Computed values

optB86b-vdW gives Hf₂MgSn (P4/mmm) a lowest zone-centre optic mode frequency (negative when imaginary) of 120.6 cm-1.

DFT-LDA predicts that CsCl-type RhIn (Pm-3m) (-0.8% biaxial strain in the (110) plane) has a lowest zone-centre optic mode frequency (negative when imaginary) of 178.9 cm-1.

DFT (PBEsol) predicts that GeO₆TiZn₂ (R3) has a lowest zone-centre optic mode frequency (negative when imaginary) of 101.9 cm-1.

DFT (PBEsol) predicts that Co₆Sn₃TiV₂ (Immm) (at p = 4 GPa) has a lowest zone-centre optic mode frequency (negative when imaginary) of 84.80 cm-1.